Simulation summary

amorphous Si3N4 with 4.3 NH2 and 4.3 NH per nm², reaction NH2* + imidazole → N2C3H3* + NH3, 1.16 nm² cell, gas at 10 Pa | transition-state theory on optB88-vdW//r2SCAN+rVV10 (remark: r2SCAN+rVV10 missed its lab check on sticking probabilities; its edge-sharing tetrahedra may be unusually reactive; one patch of a glass that a learned potential made; other bonds change too; the slab has a lower form; with estimated vibrations) | Arrhenius activation energy of the reaction from the adsorbed state (250 °C): 1.64 eV | log10 of the rate constant of the reaction from the adsorbed state in s⁻¹ (250 °C): -3.5 | log10 of the reverse rate constant in s⁻¹ (250 °C): 0.2 | log10 of the reaction probability per collision (250 °C): -12.1
a-SiO$_{2}$ with a surface OH coverage of 4.1 per nm², reaction O-H* + Ru(EtCp)2 → O-Ru(EtCp)* + EtCpH (Ru(EtCp)2 = bis(ethylcyclopentadienyl)ruthenium) at a full inhibitor layer of bis(dimethylamino)dimethylsilane (bound by SiMe2(NMe2)2 + H* → SiC4H12N* + C2H7N; 2.1 per nm²), less one molecule per cell,, 1.45 nm² supercell, gas pressure 10 Pa | transition-state theory on ωB97M-V//r2SCAN+rVV10 (remark: not checked against measurements; one patch of a glass that a learned potential made; the reference layer relaxed to a lower form; the slab has a lower form; with estimated vibrations) | Arrhenius activation energy of the reaction from the adsorbed state (250 °C): 2.44 eV | log10 of the rate constant of the reaction from the adsorbed state in s⁻¹ (250 °C): -12.4 | log10 of the reverse rate constant in s⁻¹ (250 °C): 6.1 | Arrhenius activation energy of desorption of the gaseous product (250 °C): 1.38 eV | log10 of the rate constant of desorption of the gaseous product in s⁻¹ (250 °C): 4.4 | log10 of the reaction probability per collision (250 °C): -22.7
clean (110) surface of tungsten, reaction Hf(NMe2)4 → Hf(NMe2)3* + NMe2* (Hf(NMe2)4 = tetrakis(dimethylamido)hafnium) at a full inhibitor layer of butyl(dimethylamino)dimethylsilane (bound by SiMe2(nBu)(NMe2) → SiC8H20N* + ½ H2; 2.0 per nm²), less one molecule per cell,, 1.48 nm² supercell, gas pressure 10 Pa | transition-state theory on optB88-vdW//r2SCAN+rVV10 (remark: not checked against measurements; from a constrained structure, not a true saddle; the top may be a constrained point on the way into the layer; with estimated vibrations) | Arrhenius activation energy of the reaction from the adsorbed state (250 °C): 0.43 eV | log10 of the rate constant of the reaction from the adsorbed state in s⁻¹ (250 °C): 4.7 | log10 of the reverse rate constant in s⁻¹ (250 °C): 2.9 | log10 of the forward rate per site in s⁻¹, ignoring the reverse reaction (250 °C): -1.4
a-Al$_{2}$O$_{3}$ with a surface OH coverage of 7.2 per nm², reaction O-H* + Ru(EtCp)(NC4H4) → O-Ru(EtCp)* + pyrrole (Ru(EtCp)(NC4H4) = (ethylcyclopentadienyl)(pyrrolyl)ruthenium), 1.11 nm² supercell, gas pressure 10 Pa | transition-state theory on optB88-vdW//r2SCAN+rVV10 (remark: r2SCAN+rVV10 missed its lab check on sticking probabilities; a lower path may exist; one patch of a glass that a learned potential made; the slab has a lower form) | Arrhenius activation energy of the reaction from the adsorbed state (250 °C): 1.72 eV | log10 of the rate constant of the reaction from the adsorbed state in s⁻¹ (250 °C): -2.7 | log10 of the reverse rate constant in s⁻¹ (250 °C): 10.5 | log10 of the reaction probability per collision (250 °C): -2.0
amorphous HfO$_{2}$ surface with 6.7 OH groups per nm² following the reaction MoOCl$_{4}$ → MoOCl$_{3}$* + Cl*, reaction MoOCl3* + H2 → MoHOCl2* + HCl, 1.19 nm² supercell, gas pressure 10 Pa | transition-state theory on HSE06-D3(BJ)//r2SCAN+rVV10 (remark: not checked against measurements; a lower path may exist; one patch of a glass that a learned potential made; the precursor's own reaction is doubtful; the reference surface relaxed to a lower form) | Arrhenius activation energy of the reaction from the adsorbed state (250 °C): 1.17 eV | log10 of the rate constant of the reaction from the adsorbed state in s⁻¹ (250 °C): -2.6 | log10 of the reaction probability per collision (250 °C): -14.4
clean (0001) surface of ruthenium, reaction Ru(chd)(CO)3 → C9H7O3Ru* + H* (by C-H scission; Ru(chd)(CO)3 = tricarbonyl(1,3-cyclohexadiene)ruthenium) at a full inhibitor layer of butanethiol (bound by BuSH → C4H9S* + ½ H2; 5.7 per nm²), less one molecule per cell,, 1.57 nm² supercell, gas pressure 10 Pa | transition-state theory on r2SCAN+rVV10 (remark: not checked against measurements; an unconfirmed saddle; with estimated vibrations) | Arrhenius activation energy of the reaction from the adsorbed state (250 °C): 1.15 eV | log10 of the prefactor of the reaction from the adsorbed state in s⁻¹ (250 °C): 10.2 | log10 of the rate constant of the reaction from the adsorbed state in s⁻¹ (250 °C): -0.8 | log10 of the reaction probability per collision (250 °C): -15.3
pristine TiN(100), reaction Ru(EtCp)2 → C14H17Ru* + H* (by C-H scission, on the surface's metal atoms; Ru(EtCp)2 = bis(ethylcyclopentadienyl)ruthenium), 1.16 nm² supercell, gas pressure 10 Pa | transition-state theory on rev-vdW-DF2//r2SCAN+rVV10 (remark: this method missed its lab check on sticking probabilities; crowded by its periodic images; its electronic state is in doubt) | Arrhenius activation energy of the reaction from the adsorbed state (250 °C): 1.18 eV | log10 of the rate constant of the reaction from the adsorbed state in s⁻¹ (250 °C): 1.8
clean (111) surface of copper, reaction Ru(tmm)(CO)3 → Ru(CO)3* + tmm* (Ru(tmm)(CO)3 = tricarbonyl(trimethylenemethane)ruthenium) at a full inhibitor layer of aniline (bound by aniline → C6H6N* + ½ H2; 5.4 per nm²), less one molecule per cell,, 1.48 nm² supercell, gas pressure 10 Pa | transition-state theory on optB88-vdW//r2SCAN+rVV10 (remark: not checked against measurements; the top may be a constrained point on the way into the layer; with estimated vibrations) | Arrhenius activation energy of the reaction from the adsorbed state (250 °C): 2.94 eV | log10 of the rate constant of the reaction from the adsorbed state in s⁻¹ (250 °C): -15.0 | log10 of the reverse rate constant in s⁻¹ (250 °C): 4.9 | log10 of the forward rate per site in s⁻¹, ignoring the reverse reaction (250 °C): -23.4